r2SCAN molecular dynamics run on B1 N1, N PKA, hexagonal BN structure, bonded to 3 B, 192-atom cell at 0 K, at r2SCAN+rVV10's lattice, kicked about 3° off [11-20], 33° from pointing at a bonded neighbour, on a line that passes 0.1 Å from the N atom 2.5 Å ahead finished: farthest excursion of the struck atom (after a recoil of 11.9 eV) = 0.76 Å, farthest excursion of the struck atom (after a recoil of 17.2 eV) = 0.98 Å, farthest excursion of the struck atom (after a recoil of 20.6 eV) = 1.12 Å, farthest excursion of the struck atom (after a recoil of 24.8 eV) = 1.29 Å, farthest excursion of the struck atom (after a recoil of 29.7 eV) = 1.71 Å, farthest excursion of the struck atom (after a recoil of 32.6 eV) = 2.97 Å
RPBE//rev-vdW-DF2 run on CH₂CHCH on the Ni-terminated (100) surface of δ-Ni₂Si (axes b < a < c) bearing 5.7 SiCl species per nm², 1.05 nm² of surface per periodic cell (remark: the same calculation in rev-vdW-DF2 missed its lab check on clean surfaces; the layer rearranges into a higher form than its reference, and a lower one may exist) finished: formation energy (against CH4(g) and H2(g)) = 4.31 eV, change in adsorption energy from the clean surface (positive if weaker) = 0.46 eV
LAK on r2SCAN geometries run on amorphous Ga-Zn mixed oxide with a molar Ga-to-Zn ratio of 2:1, O atom (bonded to 3 Ga; to 2 Ga and 1 Zn without the defect; 3.98 Å from the defect) at an O vacancy (charge 0; the missing O was bonded to 2 Ga and 1 Zn; nearest metals Ga at 1.4 Å, Ga at 1.6 Å, Zn at 2.4 Å, Ga at 3.1 Å and Ga at 3.3 Å) (remark: such values missed their lab check; a learned potential made the glass) finished: quadrupole coupling C_Q of ¹⁷O = 3.91 MHz
transition-state theory on RPBE//r2SCAN+rVV10 run on (001) face of fluorinated anatase TiO₂ with a terminal F coverage of 4.7 per nm², etch step HCl(g) → Cl (on 1 Ti) + H (on 1 O), with the surface's Ti-F formed (HCl splitting its H-Cl bond, starting over Ti and O), simulation cell with a 1.28 nm² cross-section parallel to the surface (remark: not checked against measurements) finished: log10 of the rate of crossing the barrier in s⁻¹ (from the gas at 1 Torr, per free site, 25 °C) = -7.5, log10 of the rate of crossing the barrier in s⁻¹ (from the gas at 1 Torr, per free site, 250 °C) = -3.0, log10 of the rate of crossing the barrier in s⁻¹ (from the gas at 1 Torr, per free site, 600 °C) = -0.4
rev-vdW-DF2//r2SCAN+rVV10 run on SiH(NMe2)3 adsorbed on hydroxylated β-Ga2O3(010), with 5.8 terminal OH and 5.8 bridging OH per nm², coverage 0.73 × 10¹⁴ cm⁻², molecular state (remark: not checked against measurements) finished: adsorption energy (negative if bound) = -0.86 eV
ωB97M-V//ωB97X-D3(BJ) run on gas-phase protolysis NiCp2 + CH3CH2OH → Ni(CH3CH2O)Cp + CpH finished: Eckart tunneling factor at the highest transition state (100 °C) = 0.62, Eckart tunneling factor at the highest transition state (200 °C) = 0.65, Eckart tunneling factor at the highest transition state (300 °C) = 0.68, Eckart tunneling factor at the highest transition state (400 °C) = 0.70
r2SCAN+rVV10 run on bare Au(111) following oxygen adsorption, 27.5 × 10¹⁴ cm⁻² O added, simulation cell with a 0.87 nm² cross-section parallel to the surface (remark: a rebuilt layer, which a real surface needn't reach; from a provisional projection) finished: mean ICOHP of the intact back bonds to Au before the modification (lifted surface Au bonded to 4 O of the added atoms) = -0.68 eV, mean ICOHP of the intact back bonds to Au after the modification (lifted surface Au bonded to 4 O of the added atoms) = -0.15 eV
a mean-field microkinetic model on optB88-vdW//rev-vdW-DF2 (worse than guessing on published processes) run on Rh growth on Rh(100) by thermal ALD with sequential exposures to Rh(hexafluoroacetylacetonate)(CO)₂ and N₂H₄, doses: 10 Pa for 2 s then 100 Pa for 10 s, with 5 s purges, hfac: hexafluoroacetylacetonate (remark: this model missed its lab check; the model has no sink for the precursor's carbon, so any that stays limits growth; self-limited growth, with solid C favoured) finished: net Rh growth per cycle (400 °C) = 1.0 atoms/nm²
DD-RSH-CAM run on tetragonal PbTiO₃ (P4mm), Be-on-Ti substitution (remark: a further charge may be stable) finished: highest stable charge = 0.00 e, lowest stable charge = -2 e
r2SCAN on r2SCAN+rVV10 geometries run on α-cristobalite SiO2(101) with 4.9 F per nm², N atom (bonded to 2 H and N, and to Si of the surface) of intact adsorbed N2H4, coverage 0.61 per nm² finished: Bader charge of N (ground state) = -0.90 e, Bader charge of N (with the core hole, counting its charge) = -0.99 e, adsorbate's gain of Bader electrons with the core hole (which overstates the charge transfer) = 0.14
RPBE run on Ar diffusion along the Ru(0001)/Ti-terminated TiN(111) coincidence interface, periodic interface cell with 16:13 surface cells, 13.9° between the lattices, TiN strain 0.3% × 0.3% (remark: the same calculation in r2SCAN missed its lab check; an idealized interface) finished: energy of the substitutional Ar above the most stable state of Ar there = 0.11 eV, energy of the pair of substitutional Ar and a vacancy on Ru sites above the most stable state of Ar there = 0.00 eV
optB88-vdW on rev-vdW-DF2 geometries run on bare tetragonal SrTiO3(001), TiO2-ended, ordered monolayer of the thiol C8H18S (R-SH → RS* + H*, R = octyl, H* on a surface anion), 1-molecule cell, 3.3 molecules/nm² (remark: this kind of calculation missed its lab check; such changes were mostly too negative) finished: change in work function on coating (the step in the vacuum level, with no band bending) = 0.30 eV
r2SCAN meta-GGA run on Ga1 N1 (F4̄3m), under (111)[11̄0] shear, all other stress components relaxed finished: strain normal to the plane (at 1.4% shear strain) = 0.0 %, strain normal to the plane (at 3.5% shear strain) = 0.0 %, strain normal to the plane (at 7% shear strain) = 0.0 %, strain normal to the plane (at 10.5% shear strain) = 0.0 %, strain normal to the plane (at 14% shear strain) = -0.1 %, strain normal to the plane (at 17.5% shear strain) = -0.3 %
r2SCAN on HSE06 geometries run on wurtzite AlN, complex of an O-on-N substitution and a Hf-on-Al substitution, charge +1, spin 1/2, about C1 symmetry, nucleus: O with 3 Al at 1.86 to 2.02 Å and 1 Hf at 2.13 Å, part of the defect, 2.13 Å from the atom with the most spin (remark: in a test radical the isotropic part was over 25% off the all-electron value) finished: isotropic ¹⁷O hyperfine coupling a = -76.7 MHz, axial ¹⁷O hyperfine coupling b (A∥ = a + 2b) = -10.2 MHz
DD-r2SCAN run on zinc-blende InP (F4̄3m), Sb-on-In substitution, lowest-energy structure taken separately for each charge finished: relaxation volume (charge +1, Fermi level at the valence band top) = 8.5 Å³, relaxation volume (charge +1, Fermi level at the conduction band bottom) = 22.6 Å³, slope of the formation energy with tensile biaxial strain in the (001) plane (charge +1, Fermi level at the valence band top) = -35 meV/%, slope of the formation energy with tensile strain under uniaxial stress along [110] (charge +1, Fermi level at the valence band top) = -17 meV/%
TASK run on P vacancy point defect near the junction of GaAs(001) and In₀.₅Ga₀.₅P lattice-coherent with it in the plane, 0.7 Å from interface 1 on the In₀.₅Ga₀.₅P side, at a site with 3 Ga and 1 In nearest neighbours (remark: one site in one model; includes a wider rearrangement of the stack; not converged with the cell's size; the same calculation in HSE06 missed its lab check) finished: transition level above valence band of GaAs (-1/-3) = 1.23 eV
r2SCAN+rVV10 on rescaled rev-vdW-DF2 geometries run on substitutional Nb on the Rh site 0.8 Å below the Si-terminated (011) surface of MnP-type RhSi, axis convention b < a < c (remark: the same calculation in rev-vdW-DF2 missed its lab check on pure metals) finished: substitution energy (Nb taken from solid Nb, Rh returned to solid Rh) = 2.04 eV, segregation energy (from the like site 3.3 Å deep, negative if this site is favored) = 0.27 eV
optB86b-vdW on r2SCAN geometries run on Si2 W1 (I4/mmm), Ga dissolved, chemical potentials bounded by the elemental phases or spontaneous vacancy formation, competing compounds not considered (remark: the same calculation in r2SCAN missed its lab check; may not be converged with the cell's size; this route is in doubt) finished: equilibrium activation energy of diffusion by Si vacancies, from its most stable site (W-rich) = 2.24 eV, equilibrium activation energy of diffusion by Si vacancies, from its most stable site (Si-rich) = 2.71 eV
LAK on r2SCAN+rVV10 geometries run on γ-InSe (R3m) doped with Br on 2% of the Se sites (3.4×10²⁰ cm⁻³), bulk layered crystal, ordered array of neutral dopants, site bonded to 3 In in the upper half of its layer (along z), undoped r2SCAN+rVV10 lattice, site symmetry 3m, no SOC (remark: the same calculation in HSE06 missed its lab check; another form is close in energy, and other methods may prefer it; the sampled k-points may miss some valleys) finished: rise of the absorption edge (undoped host with as many electrons in jellium) = 0.695 eV, optical effective mass (undoped host with as many electrons in jellium) = 0.321 m_e, unscreened plasma energy (undoped host with as many electrons in jellium) = 1.21 eV
LAK on r2SCAN geometries run on amorphous In-Ga mixed oxide with a molar In-to-Ga ratio of 1:2, O atom (bonded to 1 In and 2 Ga; 2.74 Å from the defect) at an O vacancy holding one H (charge -1; as H on metal; the missing O was bonded to 3 Ga; nearest metals Ga at 1.9 Å, Ga at 2.2 Å, Ga at 2.5 Å, Ga at 2.5 Å and Ga at 2.9 Å) (remark: such values missed their lab check; a learned potential made the glass; metals trap two of the electrons, and in HSE06 such forms are almost never as stable as charge +1; includes a lasting rearrangement of the glass) finished: quadrupole coupling C_Q of ¹⁷O = 4.94 MHz
HSE06 hybrid DFT run on interstitial oxygen close to the interface of amorphous Al₂O₃ with the (001) face of In₂O₃ in the bixbyite structure, 0.0 Å into the amorphous Al2O3 from interface 2, bonded to 1 Al + 1 In + 1 O at charge +2, bonded to 4 In at charge -2 (remark: one site in one model; one charge is only metastable; the defect moves or rebonds away from this site; its depth differs with its charge; this method missed its lab check) finished: transition level above valence band of amorphous Al2O3 (0/-2) = 2.17 eV, transition level below conduction band of amorphous Al2O3 (0/-2) = 3.27 eV
RPBE//rev-vdW-DF2 run on CO dissociation to C* + O* on Ni/Si-terminated NiSi(111) at 8.6 CO nm⁻² precoverage, 1.16 nm² of surface per periodic cell (remark: the layer rearranges into a higher form than its reference, and a lower one may exist; the barrier may be far too high, as the path may not begin at the reactant's lowest pose; the surface itself rearranges) finished: activation barrier from the adsorbed reactant = 1.58 eV
ωB97M-V/SMD//B3LYP-D4 run on second transition state in the aqueous cleavage of the Zn-O bond of Zn(OH)(H2O)2-OIn(OH)2(H2O) (a cluster model of an oxide of In, Ga, Zn or Sn, such as IGZO or ITO) by H2O2 (keeping its O-O bond), 3 further explicit waters, etchant at 1 mol/L, a path on which the metal first binds the new group; at this point: H transfer finished: Zn-O Wiberg bond order (bond to the leaving group) = 0.14, intrinsic atomic orbital charge on the central Zn = 1.56 e, intrinsic atomic orbital charge on the leaving O = -1.02 e
r2SCAN meta-GGA run on C54 TiSi₂(001)/bcc Ta(110) coincidence interface with Sb at a substitutional Si site, substituting for Si 0.8 Å from the interface plane, one solute atom per 1.18 nm², matched at 6:15 surface cells, rotated by 10.7°, Ta strained by 1.6% and 0.2%, with a the shortest axis and c the longest (remark: not checked against measurements; an idealized interface, with no sites tried inside the Ta) finished: segregation energy from a substitutional site in bulk TiSi2 (negative if bound) = -0.23 eV
r2SCAN+rVV10 run on polar o-phase HfO₂ (Pca21, No. 29) with anion-site fractions of 1.56% N and 1.56% H, Hf₃₂O₆₂NH supercell, cell shape and volume relaxed to zero stress (remark: not checked against measurements) finished: lattice constant a = 5.228 Å, lattice constant b = 5.017 Å, lattice constant c = 5.050 Å
r2SCAN-D4/SMD//B3LYP-D4 with no outer waters run on equilibrium between [Sr(H₂O)₉]²⁺ + C₁₀H₁₂N₂O₈⁴⁻ and [Sr(C₁₀H₁₂N₂O₈)(H₂O)₃]²⁻ + 6 H₂O in water, ligand, in any protonation state: ethylenediaminetetraacetate (remark: the same calculation in ωB97M-V/SMD missed its lab check; the method's mean absolute error on like measurements is 10.1 log units) finished: log10 of the binding constant at 25 °C = 24.2
RPBE ΔSCF on r2SCAN+rVV10 geometries run on clean (110) surface of tungsten, surface W atom (bonded to H and 10 W; level with the adsorbate-free surface's top heavy atom; one of 2 alike) beside the adsorbed product of the step BH3 → BH2* + H*, surface coverage 0.88 nm⁻² (remark: its lab check passed, but had no case like this; the product may have lower forms) finished: core-level W 4f7/2 binding energy (from the Fermi level, calibrated to one measured line) = 31.19 eV, core-level W 4f7/2 binding-energy shift (relative to the substrate's own line) = -0.20 eV
r2SCAN meta-GGA run on cubic BAs, Nb-on-B substitution (remark: this charge state isn't settled) finished: distance from the Nb atom to its nearest neighbour, B (charge 0) = 2.13 Å, displacement of the Nb atom from the lattice site (charge 0) = 2.03 Å
HSE06 on r2SCAN geometries run on amorphous Ga-Zn oxide (Ga:Zn = 1:1), Ga atom (bonded to 4 O; 3.74 Å from the defect) at an O vacancy holding two H (charge 0; as two H on metals; the missing O was bonded to 1 Ga and 2 Zn; nearest metals Ga at 1.8 Å, Zn at 2.0 Å, Zn at 2.1 Å, Zn at 2.8 Å and Zn at 3.7 Å) (remark: such values missed their lab check; a learned potential made the glass) finished: quadrupole coupling C_Q of ⁷¹Ga = 14.5 MHz
ωB97X-D3(BJ) run on product complex of the gas-phase ligand exchange Nb((CH3)3CN)(N(CH3)2)3 + Al(CH3)2Cl → Nb((CH3)3CN)(N(CH3)2)2Cl + Al(N(CH3)2)(CH3)2, singlet state finished: Nb-N distance (bond that the reaction breaks) = 2.26 Å, Nb-N Mayer bond order (bond that the reaction breaks) = 0.50, Al-Cl distance (bond that the reaction breaks) = 4.83 Å, Al-Cl Mayer bond order (bond that the reaction breaks) = 0.00, Nb-Cl distance (bond that the reaction forms) = 2.40 Å, Nb-Cl Mayer bond order (bond that the reaction forms) = 0.95
collision-limit rate theory on PW6B95-D3(BJ)//ωB97X-D3(BJ) run on gas-phase reaction ScCl₃ + CH₃OH → Sc(CH₃O)Cl₂ + HCl (remark: the same calculation in ωB97M-V missed its lab check on rates; no saddle was found, and the real rate may be far lower; the pair may be trapped as a complex) finished: log10 of an upper bound on the rate constant in cm³ molecule⁻¹ s⁻¹ (100 °C, high-pressure limit) = -11.1, log10 of an upper bound on the rate constant in cm³ molecule⁻¹ s⁻¹ (200 °C, high-pressure limit) = -10.8, log10 of an upper bound on the rate constant in cm³ molecule⁻¹ s⁻¹ (300 °C, high-pressure limit) = -10.6, log10 of an upper bound on the rate constant in cm³ molecule⁻¹ s⁻¹ (400 °C, high-pressure limit) = -10.4
harmonic transition-state theory on RPBE//rev-vdW-DF2 run on reaction Ru(CH2CHCHCH2)(PhEt)* → Ru(PhEt)* + CH2CHCHCH2* on Ru(10-15) precovered with 1.2 PhEt per nm², 1.69 nm² cell, PhEt: ethylbenzene (remark: an adsorbate's ring lies on the surface, and has nearly left its metal; the barrier may be too high, as the path starts above the reactants' lowest state; the saddle has no imaginary mode on a rigid slab; may be too fast, as any rise to the separated fragments isn't counted) finished: log10 of the forward rate constant in s⁻¹ (200 °C) = 8.8, log10 of the forward rate constant in s⁻¹ (300 °C) = 9.6, log10 of the forward rate constant in s⁻¹ (400 °C) = 10.2